First-principles data

compound & symmetry & system & method & result \\
\hline
CsRbLi2Se2 & P4mm & - & DFT-PBEsol & Θ$_{D}$ (elastic) 196.5 K \\
Ga$_{2}$BP$_{3}$ & P3m1, no. 156 & -0.75% biaxial strain in the (0001) plane & DFT (r2SCAN) & softest optical mode frequency at q = 0 (negative if unstable) 81.13 cm-1; mean phonon thermal conductivity κ$_{ph}$ at a temperature of 300 K 34.58 W m-1 K-1; 300 K lattice thermal conductivity (LTC) transverse to the c axis 34.15 W m-1 K-1; κ$_{L}$ along the c axis at 300 K 35.46 W m-1 K-1; isotopically pure lattice thermal conductivity κ$_{pure}$ at 300 K, averaged over x, y and z 36.63 W m-1 K-1 \\